Computed values

With r2SCAN, we obtain for YScAg6 (C2/m) a bulk resistivity times mean free path along the axis where the product is largest of 21.1 ×10⁻¹⁶ Ω m².
Calculations on Sr2Cu3Zn (Fmmm) with r2SCAN yield a zz component of the Zn electric-field-gradient tensor in its principal axis system of 5.63 ×10²¹ V/m², an EFG asymmetry parameter η at the Zn site of 0.06, a magnitude of e²qQ/h at the Zn site of 16.6 MHz and a highest nuclear quadrupole resonance frequency of zinc of 4.98 MHz.
Calculations on Ac3Cu2GaO9 (P-3m1, trigonal) with r2SCAN shifted to the HSE06 gap yield a computed excess of the optical onset over the energy gap of 0.07 eV, an absorption threshold for vertical transitions at α = 10 μm⁻¹ of 2.24 eV, a 589 nm absorption coefficient due to k-conserving transitions of 4.1 per μm and an ideal PCE at 0.5 μm absorber thickness (direct transitions only) of 26.6 %.
With HSE06, we obtain for RbCdVBr6 (C2, monoclinic) a highest V on-site moment magnitude within atom-centered spheres of 1.84 μB.
With r2SCAN, we obtain for Ca2Pt6Si3 (P-62m, hexagonal) a spectral position of the reflectivity minimum of 520 nm and a reflectance R(λ_dip) of 48 %.
Calculations on aragonite-type AmBO3 with r2SCAN yield an E_f of -3.02 eV per atom.
Calculations on Ba2(H2PO3)2(C2O4) (C2/c, monoclinic) with r2SCAN+rVV10 yield a single-crystal elastic constant C44 of 12.6 GPa, a single-crystal elastic constant C55 of 24.1 GPa, a single-crystal elastic constant C66 of 19.9 GPa, a single-crystal elastic constant C15 of -5.3 GPa, a single-crystal elastic constant C25 of -4.8 GPa and a single-crystal elastic constant C35 of -8.1 GPa.
With r2SCAN, we obtain for FeGeS (P2_1/c, monoclinic) a band gap pressure coefficient of 5.8 meV/GPa, a computed change in band gap per unit volumetric strain of -0.81 eV, a computed V(∂E_g^dir/∂V) of -0.63 eV and a bulk modulus (K) of 139 GPa.
Calculations on Pd8Cu2Ag (C2/m) with r2SCAN yield a density of states at the Fermi energy of 1.11 per eV per atom.
With r2SCAN+rVV10, we obtain for Fr2GeOS2 (C2/m) a magnitude of e²qQ/h at the O site of 5.77 MHz and a highest nuclear quadrupole resonance frequency of oxygen of 1.55 MHz.
With r2SCAN+rVV10, we obtain for Cs2TlYCl6 (P2_1/c, monoclinic) a d_NN(Y–Cl) of 2.63 Å, a d_NN(Tl–Cl) of 3.09 Å and a d_NN(Cs–Cl) of 3.45 Å.
Calculations on Eu3SiO6 (Cmc21) with r2SCAN yield an E_f of -3.30 eV per atom.
With r2SCAN, we obtain for CaAuSb (P63/mmc) a spectral position of the reflectivity minimum of 460 nm and a reflectance R(λ_dip) of 47 %.
With r2SCAN, we obtain for CsHSeO3 (P-1, triclinic) an electron effective mass along a direction 18° from the reciprocal axis c* of 0.90 m0, a conduction-band effective mass at 16° to the b direction of 2.1 m0 and a m_e* at 9° from the (100) plane normal of 16 m0.
With r2SCAN, we obtain for RhZn7 (Fm-3m, cubic) a zz component of the Rh electric-field-gradient tensor in its principal axis system of 0.00 ×10²¹ V/m².
With r2SCAN, we obtain for LaPt2CuGa2 (Cmmm, orthorhombic) a d_NN(Cu–Ga) of 2.49 Å, a d_NN(Pt–Ga) of 2.59 Å and a d_NN(La–Ga) of 3.20 Å.
Calculations on CsAgZrSe2S (P2_1/m, monoclinic) with r2SCAN+rVV10 yield an energy separation between the two highest valence bands of 0.12 eV.
With r2SCAN+rVV10, we obtain for Bi3SbTe6 (P2_1/m, monoclinic) an electron effective mass along [010] of 0.099 m0, a m_e* at 14° from the (100) plane normal of 0.44 m0 and a conduction-band effective mass at 14° from the c axis of 1.6 m0.
With r2SCAN, we obtain for Cs3U2O6(PO4) (C2/c) a n(Cs 5p) per atom summed over filled states of 5.9, a mean energy of the filled cesium 5p states measured from the valence band edge of -6.72 eV, a n(U 6d) per atom summed over filled states of 1.7, a mean energy of the filled uranium 6d states measured from the valence band edge of -3.12 eV, a n(U 5f) per atom summed over filled states of 2.5 and a mean energy of the filled uranium 5f states measured from the valence band edge of -1.61 eV.
With r2SCAN+U, we obtain for Mn2SnF8 (C2/m, monoclinic) a zz component of the Mn electric-field-gradient tensor in its principal axis system of -3.57 ×10²¹ V/m², an EFG asymmetry parameter η at the Mn site of 0.46, a magnitude of e²qQ/h at the Mn site of 28.5 MHz, a highest nuclear quadrupole resonance frequency of manganese of 8.23 MHz, a zz component of the Sn electric-field-gradient tensor in its principal axis system of -4.43 ×10²¹ V/m² and an EFG asymmetry parameter η at the Sn site of 0.94.
With r2SCAN, we obtain for Ca3InGa (Cmcm) a C_abs/V of a small sphere in water (400–700 nm) of 35 μm²/μm³ and a C_abs/V of a small sphere in water (700–1350 nm) of 5.6 μm²/μm³.
Calculations on Pt5AuZn6 (Cmmm) with r2SCAN yield an imaginary dielectric function ε_2 (interband only) at 3 eV of 9.9 and an imaginary dielectric function ε_2 (interband only) at 5 eV of 6.9.
Calculations on C16H12N2O4PbS (P-1, triclinic) with HSE06 yield a computed energy gap of 3.08 eV.
Calculations on La2Ni2Ag3 (C2/m) with r2SCAN yield a n(Ag 4d) per atom summed over filled states of 9.8 and a normalized first moment of the occupied Ag 4d projected density of states about E_F of -5.11 eV.